- Hg<sub>4</sub>S<sub>6</sub>Si (No. 9): r2SCAN+rVV10 computed Kane parameter E<sub>p</sub> for the transition across the lowest direct bandgap 2.41 eV
- As<sub>2</sub>Be<sub>2</sub>Ca (No. 164): r2SCAN+rVV10 computed Kane parameter E<sub>p</sub> for the transition across the lowest direct bandgap 0.41 eV
- KORb<sub>2</sub>S<sub>3</sub>Ta (No. 8), gap: HSE06, wavelength: 1064, thickness: 500: r2SCAN computed Kane parameter E<sub>p</sub> for the transition across the lowest direct bandgap 1.17 eV
- AgS<sub>3</sub>SrY (No. 12): r2SCAN computed Kane parameter E<sub>p</sub> for the transition across the lowest direct bandgap 0.01 eV
- CaGeMg (No. 129), gap: HSE06, wavelength: 1064, thickness: 500: r2SCAN computed Kane parameter E<sub>p</sub> for the transition across the lowest direct bandgap 0.00 eV
- AlCaHSi (No. 164): r2SCAN+D3 computed Kane parameter E<sub>p</sub> for the transition across the lowest direct bandgap 1.90 eV
- SbCl4F (I-4): r2SCAN+rVV10 computed Kane parameter E<sub>p</sub> for the transition across the lowest direct bandgap 0.03 eV
- Sr2TiSnO6 (P21/c): r2SCAN computed Kane parameter E<sub>p</sub> for the transition across the lowest direct bandgap 0.00 eV
- Ga<sub>2</sub>Se<sub>2</sub>Te (No. 9): r2SCAN+rVV10 computed Kane parameter E<sub>p</sub> for the transition across the lowest direct bandgap 2.53 eV, computed absorption onset offset E<sub>onset</sub> − E<sub>g</sub> 0.25 eV
- tungsten disulfide (WS<sub>2</sub>) (No. 166): r2SCAN+D4 computed Kane parameter E<sub>p</sub> for the transition across the lowest direct bandgap 4.03 eV, computed absorption onset offset E<sub>onset</sub> − E<sub>g</sub> 0.60 eV
- BaCuScTe<sub>3</sub> (No. 63): r2SCAN+rVV10 computed Kane parameter E<sub>p</sub> for the transition across the lowest direct bandgap 0.31 eV
- Hf<sub>2</sub>N<sub>2</sub>O (No. 73): r2SCAN computed Kane parameter E<sub>p</sub> for the transition across the lowest direct bandgap 0.00 eV